When an In atom (bonded to 5 O at 2.06 to 2.21 Å) in non-crystalline In–Ga–Zn oxide with [In]:[Ga]:[Zn] = 2:1:2 (defect-free, quenched sample 2) is calculated with HSE06 on r2SCAN geometries (remark: such values missed their lab check, which had only other elements; a learned potential made the glass), the quadrupole coupling C_Q of ¹¹⁵In is 123 MHz.
We ran RPBE + defect scattering theory on the N(i) defect in Al2Y intermetallic (No. 227) (remark: not checked against measurements) and found that its residual resistivity in the dilute limit is 30.8 μΩ cm per at.%.
We ran r2SCAN+rVV10 on the reaction Cl* + H* → HCl(g) (recombinative desorption) at neighbouring atoms of two dimers in one row (Ge-Cl and Ge-H) on otherwise clean Ge(001)-2×1 with its in-plane lattice constant strained by −1.5% (2.48 nm² cell) (remark: not checked against measurements) and found that its reaction energy (to the separated products) is 1.75 eV, its reaction energy (to the adsorbed products, before desorption) is 1.34 eV and its desorption energy of the gaseous product is 0.41 eV.
We ran PBEsol ΔSCF on r2SCAN+rVV10 geometries on a C atom (in C4H10N; bonded to 3 H and C; one of 2 alike) of reacted SiH2(NEt2)2 (split into C4H12NSi (on O) and C4H10N (on Si)) on amorphous SiO2 after drying, with 1.4 free OH/nm² and exposed, strained Si centers (coverage 0.69 per nm²) (remark: its lab check passed, but had no case like this; one small patch, and a learned potential made the glass; the surface is metastable, as it has a lower form; other products may be lower) and found that its core-level C 1s binding energy (from the vacuum level of the adsorbate-free surface, calibrated to one measured line) is 290.21 eV.
We ran r2SCAN+rVV10+SOC on Ag on Pd's site beside a vacancy of Se in free-standing monolayer PdSe2 (pentagonal) (remark: such values missed their lab check) and found that its transition level above valence band (+1/0) is -0.13 eV, its transition level below conduction band (+1/0) is 1.74 eV, its transition level relative to the vacuum level (+1/0) is -5.74 eV, its transition level above valence band (0/-1) is 0.99 eV, its transition level below conduction band (0/-1) is 0.62 eV and its transition level relative to the vacuum level (0/-1) is -4.62 eV.
When oxygen vacancy near the a-Al2O3/a-InGa3Zn2O8 interface (6.5 Å into the amorphous InGa3Zn2O8 from interface 2, at a site bonded to 1 Ga + 2 In + 1 Zn) is calculated with DFT-r2SCAN (remark: one site in one model; a metastable level in HSE06; the glass itself may hold the carrier; the same calculation in HSE06 missed its lab check), the transition level above valence band of amorphous InGa3Zn2O8 (+1/0) is 1.14 eV.
We ran r2SCAN with HSE06 band edges on the Nb(Hf) defect in monoclinic hafnium oxide (No. 14) (remark: this method missed its lab check on levels) and found that its zero phonon line (hole capture at charge 0) is 3.78 eV, its relaxation energy (hole capture at charge 0) is 0.78 eV, its mean phonon energy (hole capture at charge 0) is 76 meV, its lower bound on the Huang Rhys factor (hole capture at charge 0) is 10.2, its classical barrier to nonradiative capture (hole capture at charge 0) is 2.90 eV and its emission width at 300 K (hole capture at charge 0) is 0.60 eV.
We ran HSE06 ΔSCF on r2SCAN geometries on a Zn atom (with a share of the trapped electrons; neighbours O at 1.94, 1.94 and 2.03 Å; nearest metal In at 2.68 Å; 1.68 Å from the defect) at an O vacancy (charge 0; the missing O was bonded to 1 In and 4 Zn; nearest metals Zn at 1.7 Å, Zn at 1.7 Å, In at 2.3 Å, Zn at 2.3 Å and Zn at 2.4 Å) in amorphous indium zinc oxide with an atomic In:Zn ratio of 1:5 (remark: not checked against measurements; a learned potential made the glass; it may ionize in a larger cell) and found that its core-level Zn 2p binding-energy shift (relative to its element's mean in the defect-free film) is -0.15 eV.
We ran rev-vdW-DF2 on Sn on Hf's site in free-standing monolayer 1T-HfS2 (remark: such values missed their lab check) and found that its transition level above valence band (+2/0) is -0.79 eV, its transition level below conduction band (+2/0) is 2.01 eV, its transition level relative to the vacuum level (+2/0) is -7.31 eV, its transition level above valence band (0/-1) is 1.06 eV, its transition level below conduction band (0/-1) is 0.16 eV and its transition level relative to the vacuum level (0/-1) is -5.46 eV.
When gaseous TaCl(NMe2)⁺ (triplet, cation of: chloro(dimethylamido)tantalum) is calculated with ωB97X-D3(BJ) (remark: a ground state's spin is unsure), the Ta-Cl distance is 2.236 Å, the Ta-N distance is 1.880 Å and the Cl-Ta-N angle is 127 degrees.
When the aqueous conversion of [Fe(C2H5O7P2)(OH)(H2O)3]⁻ (octahedral, sextet, ligand bound by 2 phosphoryl O, protonated at alcohol O and phosphoryl O) to [Fe(C2H5O7P2)(OH)(H2O)2]⁻ (trigonal bipyramidal, sextet, ligand bound by 2 phosphoryl O, protonated at alcohol O and phosphoryl O) (balanced by liquid water; ligand, in any protonation state: 1-hydroxyethane-1,1-diphosphonate) is calculated with ωB97M-V/SMD//B3LYP-D4 with no outer waters (remark: not checked against measurements), the standard Gibbs energy change at 25 °C is 10.4 kJ/mol.
When a freestanding 3.04-nm-thick (110)-oriented thin film of tantalum (No. 229) (13 atomic layers) is calculated with PBEsol on rescaled r2SCAN geometries (remark: not checked against measurements), the excess energy over the bulk crystal (0 K) is 0.189 eV/atom and the excess energy per nominal surface area (0 K) is 2.59 J/m².
We ran DFT (LDA) on (Al, P) co-doped rutile TiO2 with 1 Al and 1 P on Ti sites in 16 formula units (lowest arrangement found, stress-free, space group P1, the ideal rutile cell's axes a ≤ b, single domain at 0 K and fixed strain) (remark: the same calculation in r2SCAN+rVV10 missed its lab check; the rutile cell can't hold a distortion that may lower it; the cell is polar, so this may be a frozen ferroelectric's response; undoped rutile TiO2 comes out much too soft) and found that its lowest principal static permittivity is 80.3, its middle principal static permittivity is 97.8 and its highest principal static permittivity is 139.
We ran HSE06 on r2SCAN geometries on a Ga atom (bonded to 5 O at 1.92 to 2.06 Å) in Ga2O3 with an amorphous structure (defect-free, quenched sample 2) (remark: such values missed their lab check; a learned potential made the glass; the sign means little, as η is near 1) and found that its quadrupole coupling C_Q of ⁷¹Ga is 12.1 MHz.
When the aqueous cleavage of the Si-Si bond of Si(GeH3)2(OH)-SiH3 (a cluster model of SiGe) by HF2⁻ (3 further explicit waters, etchant at 1 mol/L, associative path) is calculated with ωB97M-V/SMD//B3LYP-D4 (remark: this method missed its lab check), the Gibbs energy of the reactant complex relative to the separated reactants (25 °C) is 18.9 kJ/mol, the Gibbs energy of the first transition state relative to the separated reactants (Si-F forms and 2 H transfers, 25 °C) is 52.7 kJ/mol, the Gibbs energy of the first intermediate relative to the separated reactants (adduct, 25 °C) is 34.7 kJ/mol, the Gibbs energy of the second transition state relative to the separated reactants (Si-Si breaks, 25 °C) is 74.6 kJ/mol, the Gibbs energy of the second intermediate relative to the separated reactants (with the bond broken and a new group on the center, 25 °C) is 67.4 kJ/mol and the Gibbs energy of the product complex relative to the separated reactants (25 °C) is -98.6 kJ/mol.
When a surface Al atom (bonded to 6 Ru and 3 Al, and to N of the adsorbate; 0.1 Å above the adsorbate-free surface's top heavy atom) beside intact adsorbed NH on clean (110) surface of RuAl (coverage 1.00 per nm²) is calculated with PBEsol ΔSCF on r2SCAN+rVV10 geometries (remark: its lab check passed, but had no case like this), the core-level Al 2p3/2 binding-energy shift (relative to the substrate's own line) is 0.41 eV.
When oxygen vacancy near the a-Al2O3/a-In3GaZn2O8 interface (0.4 Å into the amorphous Al2O3 from interface 1, at a site bonded to 3 Al) is calculated with DFT-HSE06 (remark: one site in one model; one charge is only metastable; this method missed its lab check; includes rebonding), the vertical level above valence band of amorphous In3GaZn2O8 (charge 0 to +1) is 0.97 eV, the relaxation energy after the vertical transition (charge 0 to +1) is 1.85 eV and the mass-weighted displacement ΔQ between the charge states (+1/0) is 7.1 amu^½ Å.
When the reaction CH3CH2C(O)CHCHCCHCH* + O* → CH3CH2C(O)CCHCCHCH* + OH* on Mo(110) is calculated with harmonic transition-state theory on RPBE//rev-vdW-DF2, the log10 of the forward rate constant in s⁻¹ (200 °C, per site at unit coverages) is -1.3, the log10 of the forward rate constant in s⁻¹ (300 °C, per site at unit coverages) is 1.3, the log10 of the forward rate constant in s⁻¹ (400 °C, per site at unit coverages) is 3.1 and the log10 of the backward rate constant in s⁻¹ (300 °C, per site at unit coverages) is 5.9.
We ran r2SCAN+rVV10 on the (110)-oriented 180° domain wall in tetragonal BaTiO3 (at -2% biaxial strain across the polar axis) (remark: this method missed its lab check) and found that its wall width 2ξ of a tanh profile is 3.1 Å.
When polar Pca2₁ ZrO2 containing Ba on 3.12% of cation sites together with compensating O-site vacancies on 1.56% of O sites ((111) film at -1% biaxial strain, one quasi-random Zr31BaO63 cell, single domain, axis 1 the long one and 3 along the polarization as counted from fluorite) is calculated with DFT-PBEsol (remark: not checked against measurements), the elastic constant C44 is 81 GPa, the elastic constant C55 is 83 GPa and the elastic constant C66 is 112 GPa.
When the Ge(SiH3)2(OH)-SiH3 + HO2⁻ reaction in aqueous solution (Ge–Si bond oxidation, SiGe cluster model) (3 further explicit waters, etchant at 1 mol/L, multistep oxidation) is calculated with ωB97M-V/SMD//B3LYP-D4 (remark: this method missed its lab check; ωB97M-V's barriers for Ge and SiGe are far above those from measured etch rates), the gas-phase electronic part of the Gibbs energy barrier at 25 °C is 26.3 kJ/mol, the continuum solvation part of the Gibbs energy barrier at 25 °C is 15.6 kJ/mol, the zero-point part of the Gibbs energy barrier at 25 °C is -2.2 kJ/mol, the thermal enthalpy part of the Gibbs energy barrier at 25 °C is -1.3 kJ/mol and the entropic (-TΔS) part of the Gibbs energy barrier at 25 °C is 2.1 kJ/mol.
When the O site occupied by F in a stack of amorphous SiO2 between two W(110) contacts with an extra 1.8 O per nm² (3.0 Å from the electrode's outer plane at interface 1, at a site bonded to 1 Si + 2 W, 8.8×10¹³ per cm²) is calculated with DFT-HSE06 (remark: one site in one model; the defect moves or rebonds away from this site), the number of Bader electrons that the electrode gains from the defect is 0.59 and the Bader charge of the F atom is -0.89 e.
When HfO2 (Pbcn, SG 60) with silicon at 6.25% of cation sites (clamped to the polar phase's (001) plane at -3% biaxial strain, in its own lowest orientation, one quasi-random Hf30Si2O64 cell) is calculated with r2SCAN+rVV10, the volume per cation site is 35.00 Å³ and the mean in-plane stress (positive if tensile) is -2.3 GPa.
When interstitial Ni in α-GeSe (Pnma) is calculated with r2SCAN+rVV10 with HSE06 band edges (remark: a lower state may be missing), the zero phonon line (electron capture at charge +1) is 0.91 eV, the relaxation energy (electron capture at charge +1) is 0.23 eV, the mean phonon energy (electron capture at charge +1) is 18 meV, the lower bound on the Huang Rhys factor (electron capture at charge +1) is 12.5, the classical barrier to nonradiative capture (electron capture at charge +1) is 0.51 eV and the emission width at 300 K (electron capture at charge +1) is 0.26 eV.
We ran RPBE//rev-vdW-DF2 on CN/NiSi(111), Ni/Si-terminated surface (1.16 nm² cell) (remark: not checked against measurements; the surface itself rearranges; at best metastable in rev-vdW-DF2) and found that its mean formation energy per adsorbate (13.8 per nm², against CH4(g), NH3(g) and H2(g)) is 3.86 eV.
When a 4-atom Ni cluster on a single sheet of h-BN (lowest flat-lying form) is calculated with r2SCAN+rVV10, the shortest Ni-Ni distance within the cluster is 2.17 Å, the shortest distance to a surface N atom is 2.11 Å, the net Bader charge on the cluster is 0.28 e, the net Hirshfeld spin moment on the cluster is 4.1 μB and the adhesion energy against the free cluster frozen in this shape (positive if bound) is 1.26 eV.
We ran r2SCAN+rVV10 on a gain peak (mostly the antisymmetric C-H stretch of CH3 bonded to Si) in the infrared difference spectrum (after less before, reacting groups only, field normal to the surface, 20 cm-1 line width) of the step N-H* + SiMe3(NMe2) → N-SiMe2(NMe2)* + CH4 on β-Si3N4(0001) covered with NH2 (6.0 nm⁻²) and NH (6.0 nm⁻²) (1.5 nm² cell) (remark: such values missed their lab check in r2SCAN+rVV10; the product may have lower forms) and found that its harmonic wavenumber is 3092 cm-1.
We ran ωB97X-D3(BJ) on gaseous Ge(allyl)2⁻ (doublet, rearranged, anion of: bis(allyl)germanium) and found that its Hirshfeld charge on the Ge atom is -0.25 e and its Hirshfeld spin population on the Ge atom is 0.79.
We ran PW6B95-D3(BJ)//ωB97X-D3(BJ) on the gas-phase ligand-exchange reaction RhF6 + Si2H6 → RhHF5 + SiH3SiH2F (remark: not checked against measurements; a species has a lower, rearranged form) and found that its reaction enthalpy at 298 K is -176.3 kJ/mol.
When the gas-phase dissociation SiH3CH2SiH2Me⁺ → SiH3CHSiH2CH3⁺ (rearranged) + H (parent molecule: 1,3-disilabutane) is calculated with ωB97M-V//ωB97X-D3(BJ) (remark: not checked against measurements), the dissociation energy at 0 K is 0.47 eV.
We ran optB88-vdW//rev-vdW-DF2 on Al(CH3)ClF adspecies on the Al termination of Al3Ti(110) (remark: the same calculation in rev-vdW-DF2 missed its lab check on binding energies) and found that its harmonic free energy of adsorption at 10 Pa (200 °C) is -0.48 eV, its harmonic free energy of adsorption at 10 Pa (300 °C) is -0.21 eV and its harmonic free energy of adsorption at 10 Pa (400 °C) is 0.05 eV.
We ran detailed balance with unit sticking on r2SCAN+rVV10//rev-vdW-DF2 on SiFI3 on the Si-terminated IrSi(011) surface (axes b < a < c) (remark: the same calculation in rev-vdW-DF2 missed its lab check on binding energies; some starts fell apart, so it may be short-lived) and found that its log10 of the desorption rate constant in s⁻¹ (200 °C) is 8.2, its log10 of the desorption rate constant in s⁻¹ (300 °C) is 9.7 and its log10 of the desorption rate constant in s⁻¹ (400 °C) is 10.7.